[PET-OMat-S (machine-learned potential)] ordered NaTaSe0.5S1.5 (P3m1): GH = 44.33 GPa, Young's modulus (Voigt–Reuss–Hill average) = 111.5 GPa, elastic stiffness coefficient c11 = 153.6 GPa, elastic stiffness coefficient c12 = 60.79 GPa, elastic stiffness coefficient c13 = 37.00 GPa, elastic stiffness coefficient c33 = 124.3 GPa
[DFT (PBEsol)] In5As4P (Imm2): GH = 27.57 GPa, Young's modulus (Voigt–Reuss–Hill average) = 71.33 GPa, highest Γ-point phonon frequency of the simulation cell = 307.4 cm-1, Hill-averaged Poisson ratio = 0.294, calculated Vickers hardness (empirical relation) = 4.163 GPa, longitudinal sound speed in the polycrystalline material = 4.165 km/s